[DFT (r2SCAN)] MoSi6TaW (space group I4mm), (110) face, thickness t = 9.1 Å: mean nearest-neighbour distance = 2.555 Å, z_max − z_min of the slab's atomic positions = 6.971 Å, minimum nearest-neighbour distance = 2.487 Å